[HISS] added F atom at a regular Ge-Ge bond near the GeO2/Ge(001) interface, 1.1 angstroms inside the germanium from interface 1 (remark: one site in one model; not checked against measurements): passivation energy relative to F2 molecules (negative if exothermic) with the Fermi level at Ge midgap = -2.51 eV, reaction energy for passivation by HF with release of 1/2 H2 (EF at Ge mid-gap, negative = exothermic) = 0.53 eV